DFT results

## ZnBe<sub>3</sub>Te<sub>4</sub> (100) surface (space group P-43m, No. 215)
r²SCAN results
surface energy: 0.6 J/m2

## WB<sub>2</sub>S<sub>4</sub> (01-18) surface (space group R3m, No. 160)
r2SCAN+rVV10 results
remark: may be polar
surface energy: 1.0 J/m2

## CaSc3O5 (space group Cmcm), (012) surface
r²SCAN results
surface energy: 1.3 J/m2

## TlSb<sub>2</sub>I<sub>3</sub> (20-1) surface (space group C2/m, No. 12)
r2SCAN+rVV10 results
surface energy: 0.2 J/m2